DFT results

r²SCAN+rVV10 predicts that the band of the rock of CH3 bonded to Si (mixed with the bend of OH bonded to Si; the highest in wavenumber of 3 such; 4 modes per cell) at the reacting site after the step O-H* + SiMe3(NMe2) → O-SiMe3* + HNMe2 on hydroxylated (101) face of α-cristobalite SiO2 with 4.9 OH nm⁻² present as single silanols (computational cell 1.6 nm² in area) (remark: not checked against measurements; the product may have lower forms) has an infrared intensity (per cell, field normal to the surface) of 100 km/mol.

r²SCAN+rVV10 gives the band of the rock of CH3 bonded to C (mixed with the wag of CH2 bonded to C and three Mo; C-C stretch of CH3 bonded to C; the higher in wavenumber of 2 such; one mode per cell) at the reacting site before the step Et* + H* → C2H6 (earlier: C2H6 dissociates at a bond to H) on Mo(110) (clean) (computational cell 1.1 nm² in area) (remark: not checked against measurements) an infrared intensity (per cell, field normal to the surface) of 0.0 km/mol.

r²SCAN+rVV10 gives the band of the Al-O stretch of OH bonded to Al (mixed with the bend of OH bonded to Al; motion of the slab's own bonds; the higher in wavenumber of 2 such; 2 modes per cell) on AlN(0001) with a full mixed monolayer on the first-layer Al atoms (75% OH, 25% H2O) (computational cell 1.0 nm² in area) (remark: not checked against measurements; the slab has an unscreened polarization field; noisy force constants) an infrared intensity (per cell, field normal to the surface) of 280 km/mol.

rev-vdW-DF2 predicts that the band of the rock of BH2 bonded to two Ge (mixed with the twist of BH2 bonded to two Ge; one mode per cell) at the reacting site after the step B2H6(g) → BH3* + BH3(g) (at two bonded surface atoms (bare Ge and bare Ge)) on otherwise H-terminated Si(110) (computational cell 1.3 nm² in area) (remark: not checked against measurements; the product may have lower forms) has an infrared intensity (per cell, field normal to the surface) of 0.4 km/mol.